Relaxed structures from a DFT study of interstitial Fe in HfZrO4 (P21)

They can include metastable forms and reference structures, such as a clean host or a free molecule. Learned potentials proposed many of the starting structures, and made any amorphous part.

A periodic cell (FeHf16O64Zr16, charge +4, net moment 2 μB), relaxed in DD-RSH-CAM with forces of up to 0.13 eV/Å left:
97
Lattice="-0.0046 0 10.5321 10.0993 0 5.2652 -0.0023 10.1551 5.266" pbc="T T T"
Zr 1.149 2.521 2.522
Zr 3.861 0.023 2.681
O 2.729 3.246 3.507
O 0.15 1.265 3.79
O 5.137 1.276 3.756
O 0.211 6.328 3.814
O 0.084 3.796 4.114
O 2.758 0.684 4.36
O 2.729 5.974 4.7
Hf 3.71 2.304 5.191
Hf 1.088 5.072 5.498
O 2.238 8.473 6.032
O 7.377 3.308 6.078
O 2.237 3.402 6.052
O 4.96 1.188 6.394
O 9.943 1.267 6.446
O 4.868 6.334 6.437
O 2.326 0.872 6.95
O 7.318 0.688 7.059
O 5.102 3.812 7.096
O 7.313 5.92 7.168
O 2.137 5.823 7.272
Zr 6.402 2.381 7.723
Zr 1.178 2.522 7.692
Zr 1.178 7.606 7.715
Zr 6.225 7.62 7.715
Zr 3.837 5.031 8.052
Zr 8.931 5.098 8.075
O 2.793 3.205 8.627
O 2.842 8.378 8.587
O 7.89 8.42 8.626
O 7.712 3.487 8.785
O 5.123 1.358 9.039
O 5.171 6.367 9.003
O 0.156 1.245 9.05
O 0.141 6.343 9.118
O 5.227 8.929 9.237
O 0.103 3.791 9.349
O 0.144 8.871 9.302
O 2.747 0.585 9.589
O 7.812 0.881 9.648
O 7.948 5.923 9.771
O 4.709 4.058 9.937
O 2.784 5.85 9.918
Hf 3.659 2.182 10.318
Hf 8.937 7.646 10.328
Hf 3.893 7.734 10.267
Hf 8.883 2.528 10.394
Hf 0.957 5.098 10.641
Hf 6.283 10.087 10.614
Hf 6.273 0.017 10.655
Hf 6.437 5.057 10.665
Hf 1.152 10.097 10.667
O 2.415 3.59 11.2
Fe 3.669 4.904 11.217
O 7.264 8.348 11.241
O 7.217 3.317 11.307
O 2.234 8.391 11.258
O 4.819 6.253 11.491
O 9.936 1.243 11.665
O 4.935 1.297 11.662
O 9.883 6.363 11.741
O 4.898 8.8 11.879
O 9.935 8.891 11.906
O 9.882 3.795 11.991
O 2.361 1.052 12.122
O 7.288 0.83 12.36
O 4.829 3.963 12.366
O 2.424 5.697 12.415
O 7.199 5.843 12.416
Zr 6.222 2.514 13.034
Zr 1.224 7.626 13.015
Zr 6.262 7.617 13.022
Zr 3.887 10.097 13.195
Zr 8.856 5.082 13.347
Zr 8.939 10.117 13.289
O 2.908 8.313 13.841
O 7.795 3.355 13.95
Zr 3.808 4.986 13.872
O 7.89 8.37 13.886
O 5.231 6.362 14.411
O 0.207 8.862 14.538
O 5.25 8.947 14.535
O 7.864 0.792 14.979
O 5.039 3.762 15.015
O 7.889 5.85 15.092
Hf 8.891 2.477 15.59
Hf 8.89 7.616 15.641
Hf 3.902 7.693 15.649
Hf 1.112 10.112 15.92
Hf 6.283 5.039 16.099
O 7.293 8.472 16.519
O 9.957 6.367 17.026
O 4.892 8.907 17.161
O 9.971 8.874 17.21
O 10.019 3.816 17.256
Zr 8.899 10.137 18.519

A periodic cell (FeHf16O64Zr16, charge +4, net moment 4 μB), relaxed in DD-RSH-CAM with forces of up to 0.18 eV/Å left:
97
Lattice="-0.0046 0 10.5321 10.0993 0 5.2652 -0.0023 10.1551 5.266" pbc="T T T"
Zr 1.145 2.521 2.486
Zr 3.859 0.016 2.653
O 2.737 3.169 3.509
O 0.134 1.25 3.768
O 5.104 1.28 3.76
O 0.199 6.329 3.797
O 0.116 3.79 4.097
O 2.712 0.612 4.305
O 4.972 3.741 4.696
O 2.709 6.001 4.651
Hf 3.611 2.191 5.228
Hf 1.091 5.085 5.488
O 2.244 8.483 6.014
O 7.395 3.301 6.111
O 2.25 3.442 6.059
O 4.988 1.227 6.412
O 9.95 1.264 6.424
O 4.857 6.337 6.454
O 2.396 0.958 6.836
O 7.343 0.682 7.025
O 2.142 5.839 7.226
O 7.349 5.967 7.171
O 5.226 3.893 7.279
Zr 1.18 2.535 7.683
Zr 1.184 7.593 7.704
Zr 6.213 7.634 7.717
Zr 6.434 2.36 7.766
Zr 3.831 5.058 8.073
Zr 8.939 5.091 8.073
O 2.783 3.235 8.641
O 2.85 8.366 8.558
O 7.876 8.434 8.628
O 7.754 3.491 8.792
O 0.139 1.241 9.026
O 5.099 1.351 9.047
O 5.174 6.373 9.02
O 0.121 6.327 9.082
O 5.226 8.939 9.221
O 0.098 3.774 9.325
O 0.125 8.848 9.304
O 2.69 0.611 9.516
O 7.769 0.918 9.601
O 7.94 5.918 9.773
O 2.746 5.896 9.876
O 4.684 4.056 10.017
Hf 3.608 2.165 10.331
Hf 8.913 7.639 10.332
Hf 3.893 7.743 10.255
Hf 8.898 2.53 10.374
Hf 6.261 0.014 10.631
Hf 0.948 5.083 10.589
Hf 1.12 10.063 10.643
Hf 6.274 10.109 10.605
Hf 6.435 5.066 10.707
O 2.36 3.546 11.233
O 7.257 8.367 11.237
O 7.249 3.32 11.313
Fe 3.654 4.923 11.275
O 2.232 8.401 11.265
O 4.877 6.329 11.52
O 4.938 1.306 11.647
O 9.95 1.236 11.654
O 9.884 6.365 11.72
O 4.888 8.843 11.857
O 9.94 8.887 11.904
O 9.888 3.792 11.981
O 2.378 1.049 12.066
O 7.302 0.806 12.312
O 7.233 5.876 12.416
O 4.967 3.983 12.49
O 2.489 5.659 12.464
Zr 6.265 2.462 13.036
Zr 1.212 7.641 13.026
Zr 6.222 7.608 12.993
Zr 3.891 10.111 13.187
Zr 8.845 5.073 13.336
Zr 8.927 10.091 13.277
O 2.897 8.341 13.831
O 7.867 8.361 13.886
O 7.781 3.37 13.97
Zr 3.881 4.878 14.005
O 5.256 6.344 14.442
O 0.192 8.856 14.534
O 5.235 8.943 14.51
O 7.824 0.832 14.931
O 7.903 5.815 15.116
Hf 8.886 2.478 15.59
Hf 8.862 7.585 15.634
Hf 3.9 7.685 15.634
Hf 1.106 10.106 15.908
Hf 6.301 5.024 16.169
O 7.284 8.47 16.507
O 10.012 6.373 17.001
O 4.892 8.912 17.138
O 10.005 3.821 17.236
O 9.965 8.87 17.218
Zr 8.897 10.132 18.515

A periodic cell (FeHf16O64Zr16, charge +3, net moment 1 μB), relaxed in DD-RSH-CAM with forces of up to 0.12 eV/Å left:
97
Lattice="-0.0046 0 10.5321 10.0993 0 5.2652 -0.0023 10.1551 5.266" pbc="T T T"
O 2.223 0.679 1.954
Zr 1.194 2.515 2.498
Zr 3.866 0 2.841
O 2.888 3.297 3.294
O 0.018 1.26 3.579
O 5.244 1.282 3.833
O 0.148 6.385 3.886
O 0.172 3.817 4.087
O 2.818 0.834 4.516
Hf 3.92 2.546 5.062
Hf 6.244 0.013 5.428
Hf 1.134 5.165 5.41
O 2.263 3.411 5.871
O 7.203 3.372 6.019
O 2.255 8.231 6.139
O 4.929 1.285 6.444
O 4.831 6.344 6.515
O 4.831 3.811 6.722
O 2.263 0.763 7.07
O 7.369 0.893 7.091
O 2.124 5.779 7.223
O 7.242 5.881 7.181
Zr 1.188 2.529 7.328
Zr 6.213 2.571 7.73
Zr 6.228 7.619 7.801
Zr 1.163 7.582 7.85
Zr 3.859 0.026 8.039
Zr 3.813 5.099 8.069
Zr 8.914 5.1 8.077
O 7.85 3.367 8.626
O 2.673 3.176 8.69
O 7.859 8.441 8.69
O 0.176 1.407 8.786
O 2.784 8.425 8.75
O 5.154 1.296 9.098
O 5.168 6.357 9.121
O 0.133 6.311 9.174
O 5.194 3.851 9.314
O 0.102 8.836 9.41
O 5.207 8.888 9.399
O 0.207 3.774 9.501
O 7.801 0.779 9.778
O 2.804 5.862 9.815
O 7.856 5.917 9.818
O 2.698 0.964 9.896
Fe 1.383 2.355 9.912
Hf 8.857 2.546 10.277
Hf 4.056 2.576 10.418
Hf 3.863 7.6 10.399
Hf 8.866 7.645 10.399
Hf 1.245 10.046 10.637
Hf 6.236 5.104 10.702
Hf 1.14 5.194 10.774
O 0.268 1.522 11.234
O 2.257 3.328 11.202
O 7.231 3.322 11.241
O 2.228 8.358 11.358
O 7.288 8.471 11.373
O 10.021 1.277 11.455
O 4.912 1.274 11.738
O 4.883 6.362 11.759
O 9.891 6.424 11.78
O 9.878 3.859 11.911
O 4.887 3.827 11.957
O 4.865 8.913 12.012
O 9.982 8.986 12.041
O 7.296 0.814 12.422
O 7.24 5.856 12.45
O 2.193 5.872 12.47
Zr 6.254 2.558 12.999
Zr 6.183 7.617 13.033
Zr 1.177 7.659 13.08
Zr 8.911 0.012 13.31
Zr 8.874 5.109 13.326
Zr 3.848 5.085 13.352
Zr 8.764 10.034 13.391
O 7.913 3.332 13.898
O 7.832 8.332 13.989
O 2.73 8.579 14.087
O 5.196 6.37 14.411
O 5.233 3.839 14.604
O 5.195 8.91 14.626
O 0.113 8.925 14.665
O 7.908 0.801 15.059
O 7.869 5.83 15.098
O 2.809 5.909 15.053
Hf 8.752 2.562 15.633
Hf 3.907 7.595 15.663
Hf 8.859 7.585 15.715
Hf 6.195 5.113 16.001
Hf 1.319 9.878 16.036
Hf 6.228 10.123 16.011
O 7.251 8.412 16.6
O 9.903 6.402 17.07
O 9.953 3.854 17.305
O 4.873 8.883 17.274
O 9.96 8.916 17.298

A periodic cell (FeHf16O64Zr16, charge +3, net moment 5 μB), relaxed in DD-RSH-CAM with forces of up to 0.16 eV/Å left:
97
Lattice="-0.0046 0 10.5321 10.0993 0 5.2652 -0.0023 10.1551 5.266" pbc="T T T"
O 2.233 0.683 1.943
Zr 1.195 2.52 2.504
O 2.896 3.295 3.304
O 0.011 1.269 3.563
O 5.245 1.281 3.836
O 0.147 6.389 3.892
O 0.173 3.817 4.086
O 2.818 0.842 4.512
Hf 3.936 2.549 5.058
Hf 6.235 0.006 5.436
Hf 1.13 5.174 5.41
O 2.271 3.423 5.848
O 7.196 3.38 6.02
O 2.264 8.21 6.155
O 4.924 1.282 6.453
O 4.832 6.345 6.516
O 4.833 3.813 6.715
O 2.262 0.744 7.066
O 7.369 0.909 7.08
Zr 1.194 2.509 7.246
O 2.118 5.771 7.227
O 7.236 5.878 7.186
Zr 6.207 2.577 7.731
Zr 6.223 7.613 7.808
Zr 1.162 7.573 7.862
Zr 3.862 0.027 8.059
Zr 3.804 5.082 8.069
Zr 8.911 5.103 8.079
Zr 3.867 10.153 8.109
O 2.698 3.186 8.639
O 7.851 3.37 8.618
O 7.856 8.431 8.694
O 0.127 1.433 8.75
O 2.772 8.442 8.767
O 5.168 1.299 9.106
O 5.164 6.353 9.125
O 0.134 6.33 9.187
O 5.202 3.85 9.319
O 0.097 8.846 9.401
O 5.203 8.884 9.402
O 0.15 3.826 9.499
O 7.804 0.773 9.768
O 2.797 5.862 9.814
O 7.86 5.917 9.821
O 2.727 0.934 9.875
Fe 1.385 2.374 9.924
Hf 8.848 2.54 10.262
Hf 4.084 2.578 10.429
Hf 3.867 7.59 10.401
Hf 8.866 7.645 10.403
Hf 1.265 10.016 10.626
Hf 6.244 5.106 10.711
Hf 1.13 5.212 10.789
O 7.229 3.316 11.236
O 2.291 3.371 11.246
O 0.23 1.482 11.265
O 10.04 1.268 11.41
O 2.227 8.34 11.363
O 7.293 8.475 11.38
O 4.919 1.275 11.742
O 4.882 6.358 11.76
O 9.889 6.416 11.788
O 9.875 3.851 11.9
O 4.902 3.827 11.964
O 4.864 8.907 12.018
O 9.993 8.963 12.041
O 7.302 0.819 12.41
O 2.184 5.888 12.482
O 7.243 5.85 12.455
Zr 6.259 2.56 13.001
Zr 6.189 7.609 13.034
Zr 1.171 7.668 13.089
Zr 8.899 0.004 13.303
Zr 3.839 5.082 13.347
Zr 8.89 5.101 13.347
Zr 8.772 10.046 13.367
O 7.901 3.333 13.904
O 7.831 8.347 13.987
O 2.721 8.582 14.107
O 5.191 6.369 14.41
O 5.237 3.842 14.601
O 5.197 8.907 14.626
O 0.112 8.934 14.671
O 7.891 0.793 15.053
O 7.863 5.847 15.098
O 2.811 5.908 15.054
Hf 8.722 2.546 15.638
Hf 3.914 7.589 15.662
Hf 8.858 7.595 15.709
Hf 6.192 5.119 16
Hf 1.341 9.842 16.046
Hf 6.231 10.123 16.009
O 7.252 8.417 16.605
O 9.891 6.408 17.08
O 9.963 3.854 17.312
O 4.873 8.883 17.277
O 9.961 8.919 17.293

A periodic cell (FeHf16O64Zr16, charge +2, net moment 4 μB), relaxed in DD-RSH-CAM:
97
Lattice="-0.0046 0 10.5321 10.0993 0 5.2652 -0.0023 10.1551 5.266" pbc="T T T"
O 0.065 1.382 0.914
O 2.221 0.711 1.959
Zr 1.189 2.539 2.526
Zr 3.873 0.006 2.831
O 2.885 3.301 3.328
O 0.086 1.26 3.69
O 5.228 1.291 3.837
O 0.156 6.38 3.872
O 0.177 3.819 4.079
O 2.833 0.816 4.534
O 7.869 0.789 4.52
O 2.829 5.882 4.533
Hf 3.912 2.554 5.073
Hf 6.225 0.01 5.44
Hf 1.142 5.155 5.408
O 2.233 3.377 5.89
O 7.222 3.361 6.003
O 2.243 8.243 6.106
O 4.902 1.289 6.458
O 4.842 6.352 6.496
O 4.848 3.819 6.705
O 2.222 0.771 7.113
O 7.318 0.851 7.12
O 2.132 5.77 7.216
O 7.229 5.859 7.188
Zr 1.177 2.556 7.402
Zr 6.222 2.574 7.725
Zr 1.178 7.574 7.842
Zr 6.219 7.62 7.787
Zr 3.849 0.033 8.061
Zr 3.82 5.08 8.071
Zr 8.91 5.103 8.063
O 2.788 3.211 8.645
O 7.887 3.334 8.604
O 2.815 8.411 8.704
O 7.877 8.4 8.664
O 0.089 1.39 8.84
O 5.189 1.299 9.104
O 5.176 6.359 9.122
O 0.135 6.351 9.172
O 5.234 3.85 9.317
O 0.14 3.859 9.435
O 0.13 8.866 9.39
O 5.214 8.894 9.382
O 7.84 0.774 9.784
O 2.802 5.87 9.809
O 7.878 5.886 9.816
O 2.772 0.826 9.874
Fe 1.392 2.327 10.008
Hf 8.864 2.554 10.302
Hf 4.048 2.582 10.398
Hf 3.859 7.613 10.392
Hf 8.879 7.631 10.392
Hf 1.214 10.099 10.648
Hf 6.239 5.115 10.713
Hf 1.132 5.202 10.767
O 7.228 3.318 11.235
O 2.302 3.401 11.294
O 2.204 8.372 11.314
O 7.272 8.439 11.328
O 9.986 1.293 11.53
O 4.901 1.283 11.735
O 4.87 6.367 11.753
O 9.899 6.394 11.771
O 9.875 3.853 11.905
O 4.896 3.833 11.954
O 4.864 8.912 12.003
O 9.967 8.912 12.047
O 7.269 0.805 12.419
O 2.179 5.895 12.471
O 7.237 5.858 12.451
Zr 6.243 2.566 13.004
Zr 6.204 7.63 13.027
Zr 1.172 7.673 13.06
Zr 8.888 0.009 13.303
Zr 3.839 5.093 13.335
Zr 8.892 5.107 13.345
Zr 8.83 10.102 13.355
O 7.891 3.337 13.879
O 7.859 8.386 13.947
O 2.787 8.486 14.003
O 5.193 6.372 14.391
O 5.229 3.843 14.598
O 5.21 8.913 14.617
O 0.134 8.923 14.661
O 7.858 5.872 15.086
Hf 8.783 2.54 15.612
Hf 3.906 7.602 15.645
Hf 8.871 7.624 15.682
Hf 6.201 5.112 15.986
Hf 6.228 10.142 15.991
Hf 1.278 9.904 16.079
O 7.246 8.413 16.579
O 9.882 6.407 17.055
O 9.972 3.854 17.285
O 4.873 8.893 17.258
O 9.942 8.925 17.272

A periodic cell (FeHf16O64Zr16, charge -2), relaxed in DD-RSH-CAM with forces of up to 0.12 eV/Å left:
97
Lattice="-0.0046 0 10.5321 10.0993 0 5.2652 -0.0023 10.1551 5.266" pbc="T T T"
O 1.991 0.435 1.964
Zr 1.162 2.389 2.51
Zr 3.836 0.069 2.844
O 2.657 3.655 3.506
O 0.181 6.306 3.778
O 0.152 1.207 3.915
O 5.433 1.179 3.997
O 0.089 3.791 4.126
O 2.848 0.659 4.628
O 7.971 0.719 4.575
Hf 3.879 2.463 4.912
Hf 1.259 4.998 5.379
O 2.182 8.315 5.94
O 2.221 3.232 5.985
O 7.291 3.308 6.005
O 9.88 1.239 6.477
O 4.86 1.3 6.487
O 4.894 6.397 6.463
O 4.945 3.87 6.715
O 2.154 0.704 7.21
O 7.242 0.725 7.192
O 2.209 5.782 7.165
O 7.272 5.851 7.187
Zr 1.192 2.522 7.717
Zr 6.231 2.551 7.703
Zr 1.2 7.598 7.699
Zr 6.225 7.65 7.745
Zr 3.875 0.012 8.027
Zr 3.895 5.097 8.03
Zr 8.926 5.025 8.051
O 2.876 3.284 8.572
O 7.904 3.251 8.618
O 2.848 8.276 8.62
O 7.906 8.356 8.621
O 0.187 1.262 9.116
O 5.227 1.28 9.091
O 0.179 6.328 9.073
O 5.233 6.348 9.09
O 0.232 3.792 9.343
O 5.262 3.821 9.303
O 0.168 8.854 9.344
O 5.211 8.862 9.343
O 2.85 0.745 9.818
O 7.88 0.735 9.812
O 2.883 5.782 9.814
O 7.905 5.811 9.801
Hf 3.879 2.53 10.215
Hf 3.856 7.603 10.342
Hf 8.891 2.52 10.391
Hf 8.937 7.56 10.358
Hf 6.227 0.008 10.72
Hf 1.207 5.051 10.718
Hf 6.24 5.081 10.712
Hf 1.145 10.117 10.729
Hf 6.247 10.145 10.727
O 7.27 8.33 11.242
O 2.26 3.256 11.269
O 7.265 3.314 11.271
O 2.199 8.358 11.253
O 4.831 1.34 11.73
O 9.977 6.294 11.663
O 4.922 6.414 11.719
O 9.898 1.255 11.759
O 4.914 3.923 11.94
O 9.886 8.83 11.941
O 9.953 3.781 11.984
O 4.897 8.912 11.962
O 7.234 0.712 12.447
O 7.279 5.843 12.444
O 2.245 5.88 12.406
Fe 3.618 2.612 12.737
Zr 1.201 7.607 13.002
Zr 6.257 7.636 12.983
Zr 6.201 2.525 13.055
Zr 8.932 5.048 13.323
Zr 8.922 10.129 13.332
Zr 3.891 5.185 13.379
O 7.941 3.311 13.939
O 2.883 8.382 13.864
O 7.921 8.353 13.885
O 5.262 6.41 14.393
O 5.252 3.882 14.635
O 0.171 8.847 14.593
O 5.239 8.935 14.587
O 7.918 5.832 15.084
O 2.86 5.963 15.096
Hf 8.944 2.539 15.63
Hf 8.921 7.587 15.629
Hf 3.893 7.677 15.637
Hf 6.246 5.095 15.989
Hf 1.158 10.111 15.967
O 7.247 8.372 16.502
O 9.961 6.343 16.965
O 9.959 3.811 17.202
O 4.881 8.938 17.216
O 9.925 8.869 17.239
Zr 8.903 10.152 18.624

A periodic cell (FeHf16O64Zr16, charge -2, net moment 2 μB), relaxed in DD-RSH-CAM with forces of up to 0.12 eV/Å left:
97
Lattice="-0.0046 0 10.5321 10.0993 0 5.2652 -0.0023 10.1551 5.266" pbc="T T T"
O 2.162 0.695 1.886
Zr 1.036 2.514 2.539
Zr 3.9 -0.001 2.884
O 2.551 3.766 3.559
O 0.176 6.303 3.778
O 0.177 1.217 3.924
O 5.466 1.15 3.983
O 0.035 3.796 4.127
O 7.994 0.698 4.595
O 2.897 0.565 4.655
Hf 3.861 2.421 4.885
Hf 1.31 4.952 5.33
O 2.207 3.176 5.969
O 7.268 3.291 5.977
O 2.227 8.4 5.99
O 4.871 1.294 6.459
O 9.872 1.257 6.51
O 4.89 6.399 6.466
O 4.945 3.881 6.719
O 2.212 5.757 7.136
O 2.148 0.697 7.214
O 7.244 0.714 7.202
O 7.247 5.838 7.183
Zr 1.19 2.523 7.72
Zr 6.222 2.555 7.694
Zr 1.204 7.562 7.693
Zr 6.242 7.634 7.756
Zr 3.878 0.018 8.014
Zr 3.901 5.099 8.026
Zr 8.887 5.058 8.067
O 2.872 3.294 8.564
O 7.888 3.254 8.618
O 2.847 8.263 8.621
O 7.933 8.34 8.624
O 5.223 1.29 9.048
O 0.201 1.269 9.135
O 0.176 6.321 9.073
O 5.231 6.342 9.106
O 0.205 3.798 9.33
O 5.263 3.831 9.3
O 0.177 8.856 9.345
O 5.241 8.832 9.363
O 2.867 0.748 9.785
O 7.9 0.745 9.814
O 2.866 5.791 9.803
O 7.883 5.823 9.808
Hf 3.891 2.54 10.206
Hf 8.868 2.521 10.417
Hf 3.851 7.593 10.353
Hf 8.965 7.566 10.365
Hf 1.194 0.012 10.725
Hf 1.196 5.057 10.712
Hf 6.222 5.074 10.717
Hf 1.154 10.113 10.737
Hf 6.264 10.132 10.741
O 2.197 3.26 11.249
O 7.227 3.317 11.278
O 2.198 8.346 11.262
O 7.301 8.326 11.262
O 4.937 1.304 11.654
O 9.987 6.304 11.658
O 4.91 6.386 11.736
O 9.9 1.259 11.768
O 4.796 3.858 11.916
O 9.948 3.779 11.971
O 4.91 8.894 11.961
O 9.945 8.861 11.966
O 2.233 5.888 12.394
O 7.272 0.715 12.454
O 7.263 5.825 12.451
Fe 3.471 2.442 12.704
Zr 6.155 2.507 13.04
Zr 1.208 7.616 13.014
Zr 6.268 7.632 12.989
Zr 8.925 5.034 13.319
Zr 8.929 10.133 13.337
Zr 3.868 5.206 13.394
O 7.919 3.291 13.921
O 2.903 8.382 13.863
O 7.923 8.358 13.894
O 5.268 6.411 14.403
O 5.223 3.875 14.616
O 0.205 8.855 14.615
O 5.258 8.94 14.588
O 7.92 5.821 15.088
O 2.858 6.024 15.099
Hf 8.924 2.535 15.617
Hf 8.934 7.582 15.626
Hf 3.907 7.71 15.649
Hf 6.226 5.087 15.974
Hf 6.261 10.144 15.977
O 7.269 8.353 16.517
O 9.954 6.356 16.969
O 9.895 3.849 17.189
O 4.919 8.918 17.227
O 9.937 8.877 17.244
Zr 8.921 10.15 18.63
